First-principles data

With PBE0-D3(BJ), we obtain for gaseous GaF2(OH) a dipole moment of the molecule, μ of 2.06 D, a highest occupied molecular orbital (HOMO) energy of -10.09 eV, a theoretical E$_{LUMO}$ − E$_{HOMO}$ of 8.08 eV, a ZPE correction to the electronic energy of 47.0 kJ mol⁻¹, a standard entropy S° at 298 K of 313 J/(mol K) and an ω of the strongest IR band (harmonic) of 763 cm^-1.

Calculations on gaseous Ru(allyl)2(CO) (name: bis(allyl)(carbonyl)ruthenium) with ωB97M-V without VV10//ωB97X-D3(BJ) yield a permanent dipole moment (PDM) of 1.81 D.